trigonal Cs3Sb2Br9 (space group P-3m1), Mg substituting for Sb, 25% Mg; DFT (PBE) (remark: doubtful); M_tot per cell: 0.314 μB; maximum local spin moment: 0.029 μB